Simulation summary

Within r2SCAN+rVV10, ordered InI0.8Cl0.2 (I4) is found to have an electrons per atom (filled shells, In 5s) of 1.9, a band centre from the valence band top (filled shells, In 5s) of -2.97 eV, an electrons per atom (filled shells, In 5p) of 1.0, an electrons per atom (filled shells, I 5p) of 5.2, a band centre from the valence band top (filled shells, I 5p) of -2.35 eV and an electrons per atom (filled shells, Cl 3p) of 5.4.
BaAcON (Pca21) was studied in r2SCAN+rVV10, where its electrons per atom (filled shells, O 2p) equals 5.1, its band centre from the valence band top (filled shells, O 2p) equals -2.90 eV, its electrons per atom (filled shells, N 2p) equals 4.0 and its band centre from the valence band top (filled shells, N 2p) equals -1.17 eV.
CaW2O6 (calcium tungsten oxide) (C2/m) was studied in r2SCAN+U, where its electrons per atom (filled shells, W 5d) equals 3.2, its band centre from the valence band top (filled shells, W 5d) equals -4.88 eV, its electrons per atom (filled shells, O 2p) equals 5.0 and its band centre from the valence band top (filled shells, O 2p) equals -4.19 eV.
Y3Fe2Al3O12 (yttrium iron aluminum oxide) (Ia-3d) was studied in r2SCAN+U, where its electrons per atom (filled shells, O 2p) equals 5.1 and its band centre from the valence band top (filled shells, O 2p) equals -2.36 eV.
Within r2SCAN, the La-Ru-Ag compound La6Ru3Ag (P21/m) is found to have an electrons per atom (filled shells, Ag 4d) of 9.8 and a band centre from the Fermi level (filled shells, Ag 4d) of -5.19 eV.
PrGeSi (Imma) was studied in r2SCAN, where its electrons per atom (filled shells, Si 3p) equals 2.8 and its band centre from the Fermi level (filled shells, Si 3p) equals -3.92 eV.
Pd5Au2Ga (I4/mmm) was studied in r2SCAN, where its electrons per atom (filled shells, Pd 4d) equals 9.3, its band centre from the Fermi level (filled shells, Pd 4d) equals -2.47 eV, its electrons per atom (filled shells, Au 5d) equals 9.7, its band centre from the Fermi level (filled shells, Au 5d) equals -4.02 eV, its electrons per atom (filled shells, Ga 4s) equals 1.2 and its band centre from the Fermi level (filled shells, Ga 4s) equals -6.72 eV.
Within r2SCAN, Nb14WGa (P4/mmm) is found to have an electrons per atom (filled shells, Ga 4p) of 2.3 and a band centre from the Fermi level (filled shells, Ga 4p) of -2.70 eV.
Within r2SCAN, the Ti-Ru-Sn compound Ti5Ru6Sn (Immm) is found to have an electrons per atom (filled shells, Ti 3d) of 2.7, a band centre from the Fermi level (filled shells, Ti 3d) of -2.71 eV, an electrons per atom (filled shells, Ru 4d) of 7.4, a band centre from the Fermi level (filled shells, Ru 4d) of -2.89 eV, an electrons per atom (filled shells, Sn 5s) of 1.3 and a band centre from the Fermi level (filled shells, Sn 5s) of -8.96 eV.
Within r2SCAN+rVV10, TlHfS2Cl (P21/m) is found to have an electrons per atom (filled shells, Tl 6s) of 1.9, a band centre from the valence band top (filled shells, Tl 6s) of -3.92 eV, an electrons per atom (filled shells, Tl 6p) of 0.8, an electrons per atom (filled shells, Hf 5d) of 2.5, an electrons per atom (filled shells, S 3p) of 4.6 and a band centre from the valence band top (filled shells, S 3p) of -2.36 eV.
Within r2SCAN, BaPd3Ge2 (barium palladium germanide) (P6/mmm) is found to have an electrons per atom (filled shells, Ba 5p) of 6.0, a band centre from the Fermi level (filled shells, Ba 5p) of -14.05 eV, an electrons per atom (filled shells, Pd 4d) of 9.4, a band centre from the Fermi level (filled shells, Pd 4d) of -3.56 eV, an electrons per atom (filled shells, Ge 4s) of 1.5 and a band centre from the Fermi level (filled shells, Ge 4s) of -9.35 eV.
the Sc-Zn-In compound Sc2ZnIn (Fm-3m) was studied in r2SCAN, where its electrons per atom (filled shells, Sc 3d) equals 2.0, its band centre from the Fermi level (filled shells, Sc 3d) equals -1.60 eV, its electrons per atom (filled shells, Zn 3d) equals 9.9, its band centre from the Fermi level (filled shells, Zn 3d) equals -7.34 eV, its electrons per atom (filled shells, In 5s) equals 1.3 and its band centre from the Fermi level (filled shells, In 5s) equals -6.19 eV.
NdCrTeO6 (P-31c) was studied in r2SCAN+U, where its electrons per atom (filled shells, Te 5p) equals 1.2, its band centre from the valence band top (filled shells, Te 5p) equals -6.06 eV, its electrons per atom (filled shells, O 2p) equals 5.0 and its band centre from the valence band top (filled shells, O 2p) equals -3.17 eV.
the La-Pt-In compound La2PtIn8 (P4/mmm) was studied in r2SCAN, where its electrons per atom (filled shells, In 5s) equals 1.1, its band centre from the Fermi level (filled shells, In 5s) equals -5.46 eV, its electrons per atom (filled shells, In 5p) equals 1.8 and its band centre from the Fermi level (filled shells, In 5p) equals -2.97 eV.
C16H13Br2NO (P21/m) was studied in r2SCAN+rVV10, where its electrons per atom (filled shells, C 2p) equals 2.7, its band centre from the valence band top (filled shells, C 2p) equals -5.10 eV, its electrons per atom (filled shells, H 1s) equals 0.6, its band centre from the valence band top (filled shells, H 1s) equals -5.69 eV, its electrons per atom (filled shells, O 2p) equals 4.6 and its band centre from the valence band top (filled shells, O 2p) equals -5.10 eV.
Within r2SCAN, the Sc-Mg compound Sc4Mg (I4/m) is found to have an electrons per atom (filled shells, Sc 3d) of 1.9 and a band centre from the Fermi level (filled shells, Sc 3d) of -0.83 eV.
Within r2SCAN, Y2Ni3PtSi4 (yttrium nickel platinum silicide) (P-4m2) is found to have an electrons per atom (filled shells, Y 4d) of 2.3, a band centre from the Fermi level (filled shells, Y 4d) of -2.98 eV, an electrons per atom (filled shells, Ni 3d) of 8.9, a band centre from the Fermi level (filled shells, Ni 3d) of -2.57 eV, an electrons per atom (filled shells, Pt 5d) of 8.9 and a band centre from the Fermi level (filled shells, Pt 5d) of -4.62 eV.
the Nb-Cu compound Nb5Cu (P4/mmm) was studied in r2SCAN, where its electrons per atom (filled shells, Nb 4d) equals 4.3, its band centre from the Fermi level (filled shells, Nb 4d) equals -1.78 eV, its electrons per atom (filled shells, Cu 3d) equals 9.6 and its band centre from the Fermi level (filled shells, Cu 3d) equals -3.38 eV.
Within r2SCAN, Sc4FeZn (C2/c) is found to have an electrons per atom (filled shells, Sc 3d) of 1.9, a band centre from the Fermi level (filled shells, Sc 3d) of -1.28 eV, an electrons per atom (filled shells, Fe 3d) of 6.9, a band centre from the Fermi level (filled shells, Fe 3d) of -2.09 eV, an electrons per atom (filled shells, Zn 3d) of 9.9 and a band centre from the Fermi level (filled shells, Zn 3d) of -7.14 eV.
barium zinc oxysulfide (Cmcm) was studied in r2SCAN, where its electrons per atom (filled shells, S 3p) equals 5.3 and its band centre from the valence band top (filled shells, S 3p) equals -1.92 eV.
Within r2SCAN, Sr2Pd6SnAs (strontium palladium tin arsenide) (R-3m) is found to have an electrons per atom (filled shells, Pd 4d) of 9.4, a band centre from the Fermi level (filled shells, Pd 4d) of -2.91 eV, an electrons per atom (filled shells, Sn 5s) of 1.4, a band centre from the Fermi level (filled shells, Sn 5s) of -8.37 eV, an electrons per atom (filled shells, Sn 5p) of 3.0 and a band centre from the Fermi level (filled shells, Sn 5p) of -3.11 eV.
Within r2SCAN, Sr2Ag2NiO2Se2 (I4/mmm) is found to have an electrons per atom (filled shells, Ag 4d) of 9.9, a band centre from the valence band top (filled shells, Ag 4d) of -4.07 eV, an electrons per atom (filled shells, Ni 3d) of 8.3, a band centre from the valence band top (filled shells, Ni 3d) of -2.18 eV, an electrons per atom (filled shells, O 2p) of 5.3 and a band centre from the valence band top (filled shells, O 2p) of -2.54 eV.
Within r2SCAN, DyRuSi (Pnma) is found to have an electrons per atom (filled shells, Dy 5d) of 2.2, a band centre from the Fermi level (filled shells, Dy 5d) of -2.44 eV, an electrons per atom (filled shells, Ru 4d) of 7.5, a band centre from the Fermi level (filled shells, Ru 4d) of -2.26 eV, an electrons per atom (filled shells, Si 3p) of 2.7 and a band centre from the Fermi level (filled shells, Si 3p) of -3.20 eV.
Within r2SCAN+rVV10, RbFeS2 (Immm) is found to have an electrons per atom (filled shells, Rb 4p) of 6.0, a band centre from the valence band top (filled shells, Rb 4p) of -10.74 eV, an electrons per atom (filled shells, Fe 3d) of 6.3, a band centre from the valence band top (filled shells, Fe 3d) of -3.63 eV, an electrons per atom (filled shells, S 3p) of 4.9 and a band centre from the valence band top (filled shells, S 3p) of -2.57 eV.
vulcanite copper monotelluride (Pmmn) was studied in r2SCAN+rVV10, where its electrons per atom (filled shells, Cu 3d) equals 9.8, its band centre from the Fermi level (filled shells, Cu 3d) equals -2.98 eV, its electrons per atom (filled shells, Te 5s) equals 1.9, its band centre from the Fermi level (filled shells, Te 5s) equals -11.53 eV, its electrons per atom (filled shells, Te 5p) equals 4.4 and its band centre from the Fermi level (filled shells, Te 5p) equals -3.29 eV.
Within r2SCAN, TiCrGe (titanium chromium germanide) (Pnma) is found to have an electrons per atom (filled shells, Ti 3d) of 2.9, a band centre from the Fermi level (filled shells, Ti 3d) of -1.65 eV, an electrons per atom (filled shells, Cr 3d) of 5.1, a band centre from the Fermi level (filled shells, Cr 3d) of -2.06 eV, an electrons per atom (filled shells, Ge 4s) of 1.4 and a band centre from the Fermi level (filled shells, Ge 4s) of -9.42 eV.
Zn2Ga (Pnma) was studied in r2SCAN, where its electrons per atom (filled shells, Zn 3d) equals 10, its band centre from the Fermi level (filled shells, Zn 3d) equals -7.90 eV, its electrons per atom (filled shells, Ga 4s) equals 1.6, its band centre from the Fermi level (filled shells, Ga 4s) equals -6.45 eV, its electrons per atom (filled shells, Ga 4p) equals 3.0 and its band centre from the Fermi level (filled shells, Ga 4p) equals -3.69 eV.
Within r2SCAN, Cs3ThF7 (cesium thorium fluoride) (Cm) is found to have an electrons per atom (filled shells, Cs 5p) of 5.9, a band centre from the valence band top (filled shells, Cs 5p) of -4.42 eV, an electrons per atom (filled shells, Th 6d) of 1.1, a band centre from the valence band top (filled shells, Th 6d) of -1.58 eV, an electrons per atom (filled shells, Th 5f) of 0.6 and a band centre from the valence band top (filled shells, Th 5f) of -0.74 eV.
Within r2SCAN, the Ba-Ir-Pt-In compound Ba8IrPt2In (P2/m) is found to have an electrons per atom (filled shells, In 5s) of 1.7, a band centre from the Fermi level (filled shells, In 5s) of -5.07 eV, an electrons per atom (filled shells, In 5p) of 3.1 and a band centre from the Fermi level (filled shells, In 5p) of -0.78 eV.
C6H9Cl3N2O5Sn (P-1) was studied in r2SCAN+rVV10, where its electrons per atom (filled shells, Sn 5p) equals 1.0, its band centre from the valence band top (filled shells, Sn 5p) equals -4.63 eV, its electrons per atom (filled shells, C 2p) equals 2.5, its band centre from the valence band top (filled shells, C 2p) equals -5.24 eV, its electrons per atom (filled shells, O 2p) equals 4.7 and its band centre from the valence band top (filled shells, O 2p) equals -4.13 eV.
Within r2SCAN, Ag14InSb (silver indium antimonide) (Amm2) is found to have an electrons per atom (filled shells, Sb 5s) of 1.8, a band centre from the Fermi level (filled shells, Sb 5s) of -9.54 eV, an electrons per atom (filled shells, Sb 5p) of 3.7 and a band centre from the Fermi level (filled shells, Sb 5p) of -3.97 eV.
Y2ZrAlN (yttrium zirconium aluminum nitride) (P4/mmm) was studied in r2SCAN, where its electrons per atom (filled shells, Y 4d) equals 2.0, its band centre from the Fermi level (filled shells, Y 4d) equals -2.33 eV, its electrons per atom (filled shells, Zr 4d) equals 2.8, its band centre from the Fermi level (filled shells, Zr 4d) equals -2.10 eV, its electrons per atom (filled shells, Al 3p) equals 2.4 and its band centre from the Fermi level (filled shells, Al 3p) equals -1.96 eV.